First-principles data

Formula  Symmetry  System  Theory  Computed largest gap near EF [eV]  Computed occupied-unoccupied gap [eV]
GaAlNP  Cm  neutral vacant P site (site 3 of 3), 36-atom supercell  DFT (r2SCAN)  0.240  0.000